Formula	Case	Functional	Remark	Result
reaction Ti(HN(CH3)2)CpN* → TiCpN* + HN(CH3)2* on N/Ti-terminated TiN(100)	-	rev-vdW-DF2	this method puts whole depositions too far uphill	reaction energy for separately adsorbed reactants and products 0.10 eV
amorphous La2Si2O7	reaction La-O + HCl → La-Cl + H-O of one molecule with one La-O bond, at one 2.64 Å bond picked as typical, with the attacked La bonded to 8 O, and the leaving O to 1 Si and 3 La at angles of 94°, 98° and 113° to the bond	r2SCAN+rVV10	this method missed its lab check on reaction energies; a learned potential made the glass; other bonds change too; the search is unsure in glasses with a metal; the molecule falls apart with no barrier; the attacked bond doesn't fully break	energy of reaction from the separated gas molecule and glass, negative when energetically favored -0.43 eV
the reaction Ti(N(CH3)2)3(Cp)* + H* → Ti(N(CH3)2)3* + CpH* on Si-terminated TiSi(210) (axes b < c < a)	-	RPBE//rev-vdW-DF2	this method puts whole depositions too far uphill	reaction energy for separately adsorbed reactants and products -0.10 eV
Al(C2H5)I2* → AlI2* + C2H5* on D0₂₃ ZrAl3(110) (Al-terminated)	-	rev-vdW-DF2	this method puts whole depositions too far uphill	reaction energy for separately adsorbed reactants and products 0.11 eV
CHCHO* → CHCO* + H* on Rh(100)	-	RPBE//rev-vdW-DF2	not checked against measurements	reaction energy for separately adsorbed reactants and products -0.27 eV
the reaction CCHCH2CHC* → CCHCHCHC* + H* on Pt(111)	-	r2SCAN+rVV10//rev-vdW-DF2	not checked against measurements	reaction energy for separately adsorbed reactants and products 0.21 eV
otherwise H-covered Ge(110)	reaction Br* + H* → HBr(g) (recombinative desorption) at two top atoms that face each other across a trough (Ge-Br and Ge-H), 1.36 nm² cell	r2SCAN+rVV10	not checked against measurements	reaction energy including product desorption 2.56 eV; ΔE_r to the adsorbed product state, prior to desorption 2.26 eV; energy of desorption of the gaseous product 0.30 eV
reaction MoH2(NH3)Cp2* → MoH2Cp2* + NH3* on Mo/N-terminated β-Mo2N(001)	-	optB88-vdW//rev-vdW-DF2	this method puts whole depositions too far uphill; an adsorbate's ring lies on the surface, and has nearly left its metal; the program warned about an electronic state	reaction energy for separately adsorbed reactants and products -0.79 eV
the reaction CH3C(CH)O* → CH2C(CH)O* + H* on Al/Ru-terminated RuAl(110)	-	RPBE//rev-vdW-DF2	not checked against measurements	reaction energy for separately adsorbed reactants and products 0.09 eV
unpassivated Ta(110) surface	reaction OH* → O* + H* (ligand's decomposition on a metal; following H2O → OH* + H), 1.23 nm² surface cell	rev-vdW-DF2//r2SCAN+rVV10	not checked against measurements	E_rxn -1.49 eV
surface-fluorinated wurtzite ZnO(10-10), θ(F) = 11.9 nm⁻²	ligand transfer F* + TiBr4 → Br* + TiFBr3, which hands Br to a top Zn atom (originally bonded to 4 F and 1 O), 1.34 nm² surface cell	ωB97M-V//r2SCAN+rVV10	not checked against measurements; the surface is metastable, as it has a lower form	energy of the separated products relative to the separated reactants -0.92 eV; final-state energy before desorption, relative to the separated reactants -1.62 eV; ΔE_des of the gaseous product 0.70 eV
step NH3* + I* → NH2* + HI* on Mo(321) with a preadsorbed I coverage of 6.3 nm⁻²	surface cell area 1.11 nm²	rev-vdW-DF2	not checked against measurements; an adsorbed state may be short-lived	reaction energy for separately adsorbed reactants and products 1.16 eV
reaction H2* + Cl* → HCl* + H* on Si-terminated C54-TiSi2(111) precovered with 10.3 Cl per nm²	surface cell area 1.36 nm²	r2SCAN+rVV10//rev-vdW-DF2	not checked against measurements; the surface itself rearranges; the layer rearranges into a lower form than its reference; an adsorbed state may be short-lived; the layer has a lower arrangement that the search missed; may include a further rebuilding of the surface	reaction energy for separately adsorbed reactants and products 0.24 eV
amorphous GeSe2	reaction Ge-Se + H2O → Ge-OH + H-Se of one molecule with one Ge-Se bond, at one 2.34 Å bond picked for a low transition state, with the attacked Ge bonded to 4 Se, and the leaving Se to 2 Ge at an angle of 103° to the bond	r2SCAN+rVV10	this method missed its lab check on reaction energies; a learned potential made the glass	energy of reaction from the separated gas molecule and glass, negative when energetically favored 0.16 eV
fluorinated α-Al2O3(0001), θ(F) = 10.2 nm⁻²	ligand transfer F* + Al(CH3)3 → CH3* + AlF(CH3)2, which hands CH3 to a top Al atom (originally bonded to 2 O and 2 F; already with 2 CH3 in place of as many F), 1.37 nm² surface cell	r2SCAN+rVV10	not checked against measurements; other bonds change too; the product has a lower form; the starting surface has a lower form	energy of the separated products relative to the separated reactants 3.04 eV; ΔE_des of the gaseous product 2.51 eV
the reaction cyclo[C(CH3)(SiI3)CHCHCHCH]* → cyclo[C(CH3)(SiI2)CHCHCHCH]* + I* on Si-terminated HfSi(210) (axes b < c < a)	-	rev-vdW-DF2	not checked against measurements; an adsorbate has partly split	reaction energy for separately adsorbed reactants and products -1.60 eV
reaction Al(Me-amd)* → Al* + Me-amd* on Al/Cu-terminated θ-CuAl2(101)	Me-amd: N,N'-dimethylacetamidinate	r2SCAN+rVV10//rev-vdW-DF2	this method puts whole depositions too far uphill	reaction energy for separately adsorbed reactants and products 0.32 eV
the reaction Ru(chd)(CO)3* → Ru(chd)(CO)2* + CO* on Ru(10-15)	chd: 1,3-cyclohexadiene	rev-vdW-DF2	this method puts whole depositions too far uphill	reaction energy for separately adsorbed reactants and products -1.40 eV
otherwise clean germanium (001)-(2×1) surface	reaction SiH2Cl* → SiH2* + Cl* (decomposition of an adsorbed fragment; the group's Cl moves to a surface Ge atom that is three or more bonds from its site, and its Si atom bonds to a surface Ge atom that is two bonds from its site) at the two atoms of one dimer (Ge-SiH2Cl and Sn-Cl), 2.56 nm² surface cell	rev-vdW-DF2//r2SCAN+rVV10	not checked against measurements; the reference surface relaxed to a lower form	reaction energy to the product at the most stable site found 0.20 eV
amorphous InGaZnO4	reaction Ga-O + HBr → Ga-Br + H-O of one molecule with one Ga-O bond, at one 1.91 Å bond picked for a low product, with the attacked Ga bonded to 5 O, and the leaving O to 3 Ga at angles of 125° and 131° to the bond	r2SCAN+rVV10	this method missed its lab check on reaction energies; a learned potential made the glass; other bonds change too; the search is unsure in glasses with a metal; the molecule falls apart with no barrier; includes a lasting rearrangement of the glass	energy of reaction from the separated gas molecule and glass, negative when energetically favored -0.99 eV
a-GeS2	reaction S-S + HBr → S-Br + H-S of one molecule with one S-S bond, single S–S bond (2.05 Å) chosen for a low TS energy, attacked S with 1 S and 1 Ge neighbours, leaving S with 1 S and 1 Ge neighbours at an angle of 101° to the bond	r2SCAN+rVV10	this method missed its lab check on reaction energies; a learned potential made the glass	energy of reaction from the separated gas molecule and glass, negative when energetically favored -0.25 eV
otherwise clean Si(001)-2×1 with one C atom in the nearest like top site not bonded to the site	reaction SiH3* → SiH2* + H* (decomposition of an adsorbed fragment; the group's H moves to a surface Si atom that is three or more bonds from its site) at the two atoms of one dimer (Si-SiH3 and Si-H), 2.36 nm² surface cell	r2SCAN+rVV10	not checked against measurements; a bare dimer is flat rather than buckled in some state	E_rxn 0.50 eV; reaction energy to the product at the most stable site found -0.84 eV
reaction Ir(MeCp)* + O* → Ir* + cyclo[C(CH3)CH(O)CHCHCH]* on Ir(100)	-	r2SCAN+rVV10//rev-vdW-DF2	this method puts whole depositions too far uphill	reaction energy for separately adsorbed reactants and products 0.69 eV
amorphous Si2N2O with 1.7 NH2, 3.4 OH and 3.4 NH per nm²	etch step (*NH)2(*O)SiF + HF(g) → (*NH)(*O)SiF2 + *NH2 (HF breaking the Si-N back bond, with a neighbouring group of the surface as the proton's relay), at a site where one Si atom starts bonded to F at 1.59, O at 1.64, N at 1.69, N at 1.71 Å, 1.18 nm² cell	RPBE//r2SCAN+rVV10	not checked against measurements; its edge-sharing tetrahedra may be unusually reactive; one patch of a glass that a learned potential made; one site of one small amorphous model; the surface is metastable, as it has a lower form	ΔE from the separated reactants to the product -0.69 eV
phosphosilicate glass with one P to eight Si (modelled as Si32P4O74)	reaction Si-O + H2S → Si-SH + H-O of one molecule with one Si-O bond, at one 1.62 Å bond picked as typical, with the attacked Si bonded to 4 O, and the leaving O to 2 Si at an angle of 141° to the bond	rev-vdW-DF2 on r2SCAN+rVV10 geometries	the same calculation in r2SCAN+rVV10 missed its lab check on reaction energies; the glass is a bond-switching model; other bonds change too	energy of reaction from the separated gas molecule and glass, negative when energetically favored 1.49 eV
reaction SiH* → H* + Si* on Si-terminated Mo3Si(110) precovered with 4.4 Cl per nm²	surface cell area 1.35 nm²	rev-vdW-DF2	not checked against measurements	reaction energy for separately adsorbed reactants and products 0.22 eV
the reaction Hf(NH)I* → HfI* + NH* on Hf/N-terminated HfN(100)	-	RPBE//rev-vdW-DF2	this method puts whole depositions too far uphill	reaction energy for separately adsorbed reactants and products 2.12 eV
reaction Cu(P(CH3)3)(Cp)* → Cu(cyclo[CCHCHCHCH])(P(CH3)3)* + H* on Al/Cu-terminated η2-CuAl(001) (axes b < c < a)	-	optB88-vdW//rev-vdW-DF2	this method puts whole depositions too far uphill	reaction energy for separately adsorbed reactants and products -0.54 eV
a-ZnSnO3	reaction Sn-O + NH3 → Sn-NH2 + H-O of one molecule with one Sn-O bond, attack at the Sn of one SnO6 unit, on a typical 2.03 Å bond whose leaving O is linked to 1 Zn and 2 Sn at 106° and 128° to it	PBE0-D3(BJ) on r2SCAN+rVV10 geometries	the same calculation in r2SCAN+rVV10 missed its lab check on reaction energies; a learned potential made the glass; other bonds change too; the search is unsure in glasses with a metal; the energy may include a settling of the glass	energy of reaction from the separated gas molecule and glass, negative when energetically favored 2.12 eV
CCHCHCC(a) → CHCHCC(a) + C(a), CoAl(110), Al/Co termination	-	rev-vdW-DF2	not checked against measurements	reaction energy for separately adsorbed reactants and products 0.51 eV
H-covered Si(110) surface, apart from the reacting sites	reaction Cl* + H* → HCl(g) (recombinative desorption) at two top atoms that face each other across a trough (Si-Cl and Si-H), 1.25 nm² surface cell	HSE06-D3(BJ)//r2SCAN+rVV10	not checked against measurements	reaction energy including product desorption 3.13 eV; ΔE_r to the adsorbed product state, prior to desorption 2.86 eV; energy of desorption of the gaseous product 0.27 eV
the reaction [CH3][N]1[SiH]2[N]([CH3])[C]12[CH3]* → cyclo[C(CH3)N(CH3)SiHN(CH3)]* on Ni/Si-terminated NiSi(010) (axes b < a < c)	-	r2SCAN+rVV10//rev-vdW-DF2	not checked against measurements; a pose with a barely broken bond is lower	reaction energy for separately adsorbed reactants and products -0.14 eV